First-principles data

crystal & space group & method & remark & result & observed \\
\hline
trigonal PbSiC$_2$ & P3m1, No. 156 & DFT (PBEsol) & doubtful & average high-frequency dielectric constant 10.64; static refractive index n(0) averaged over directions 3.263 & - \\
AlSb & F-43m & DFT (PBEsol) & doubtful & average high-frequency dielectric constant 11.99 & electronic permittivity = 10.2 (optical dielectric constant) \\